Computed values

- bcc Na: PBE C44 6.05 GPa, Poisson's ratio (Voigt–Reuss–Hill average) 0.344; vs expt.: C44 = 4.3 GPa (bcc, single crystal), Poisson's ratio = 0.342 (bcc)
- hexagonal WHfN2 (P-6m2): PET-OMAD-S (machine-learned potential) C44 160.3 GPa, Poisson's ratio (Voigt–Reuss–Hill average) 0.235, longitudinal sound speed in the polycrystalline material 5.998 km/s, polycrystalline transverse sound velocity 3.529 km/s, Debye temperature ΘD from the average sound velocity 527.3 K
- SrGa2 (P6/mmm): PET-OMAD-S (machine-learned potential) C44 24.86 GPa, Poisson's ratio (Voigt–Reuss–Hill average) 0.222, longitudinal sound speed in the polycrystalline material 3.887 km/s, polycrystalline transverse sound velocity 2.325 km/s, Debye temperature ΘD from the average sound velocity 261.9 K
- HfTiWC2 (R3m): MACE-MPA-0 (machine-learned potential) C44 63.34 GPa, Poisson's ratio (Voigt–Reuss–Hill average) 0.317, longitudinal sound speed in the polycrystalline material 5.556 km/s, polycrystalline transverse sound velocity 2.877 km/s, Debye temperature ΘD from the average sound velocity 413.7 K
- hexagonal VB2 (P6/mmm), at the lattice parameters of TaB2: PET-OMat-S (machine-learned potential) C44 105.5 GPa, Poisson's ratio (Voigt–Reuss–Hill average) 0.106, longitudinal sound speed in the polycrystalline material 8.461 km/s, polycrystalline transverse sound velocity 5.619 km/s, Debye temperature ΘD from the average sound velocity 872.7 K; vs expt.: unstrained VB2 (P6/mmm): Debye temperature = 810 K (calorimetric, low temperature, acoustic modes only convention, low-temperature heat capacity)
- MgGeSe3 (R-3): PET-OMAD-S (machine-learned potential) C44 18.63 GPa, Poisson's ratio (Voigt–Reuss–Hill average) 0.339, longitudinal sound speed in the polycrystalline material 4.247 km/s, polycrystalline transverse sound velocity 2.097 km/s, Debye temperature ΘD from the average sound velocity 249.5 K
- tetragonal W3Mo (P4/mmm): EAM (force field) C44 146.6 GPa, Poisson's ratio (Voigt–Reuss–Hill average) 0.284, longitudinal sound speed in the polycrystalline material 5.394 km/s, polycrystalline transverse sound velocity 2.964 km/s, Debye temperature ΘD from the average sound velocity 391.3 K
- tetragonal TiTaC2 (P4/mmm): MACE-MPA-0 (machine-learned potential) C44 200.8 GPa, Poisson's ratio (Voigt–Reuss–Hill average) 0.217, longitudinal sound speed in the polycrystalline material 7.952 km/s, polycrystalline transverse sound velocity 4.781 km/s, Debye temperature ΘD from the average sound velocity 715.1 K